Calculated properties

r2SCAN predicts that FeMnVTi in F-43m has a K0 of 88 GPa.
r2SCAN+rVV10 gives a (0001) slab of Hg2Ti6C5 in P6_3/mmc a work function φ of 4.62 eV.
r2SCAN gives OsLu2 in I4/mmm a shear modulus of 41 GPa and a tensile modulus of 105 GPa.
r2SCAN predicts that a (11-1) slab of Sr6Ge2OS in P2_1/c has a surface energy σ of 0.74 J/m².
r2SCAN predicts that AlVFe2 in R3m has a shear modulus of 161 GPa and a tensile modulus of 394 GPa.
r2SCAN predicts that ZrHf2CaN4 in P6_3/mmc has a calculated bandgap of 0.00 eV.
HSE06 predicts that thorium germanate (ThGeO4) in I4_1/a has a calculated minimum direct band gap of 6.08 eV and a calculated SOC-corrected band gap of 6.03 eV.
r2SCAN predicts that Th3Sc8Cs3Se16 in R-3m has a K0 of 50 GPa.
r2SCAN+rVV10 predicts that a (01-12) slab of La2CsSbS2 in P-3m1 has a surface energy σ of 0.50 J/m².
r2SCAN predicts that B2 NiMn has a shear modulus of 70 GPa and a tensile modulus of 181 GPa.
r2SCAN predicts that Al3LiON3H in C2/m has an E_f of -1.65 eV/atom.
r2SCAN gives Sc2YO4 in Cmcm a mass density of 4.85 g/cc, a decomposition energy (negative if stable) of 32 meV/atom and an electronic density of states at the Fermi level N(EF) of 0.14 per eV per atom.